Computed values

Fe2Al (space group I41/amd)
functional: MEAM (force field)
volume per atom: 12.6 Å3/atom

TiMn3Ir2Al2 (space group P-4m2)
functional: PBEsol+DMFT
largest lasting magnetic moment of any d shell in the paramagnetic regime: 2.713 μB
maximum short-time (τ = 0) d-shell moment: 3.065 μB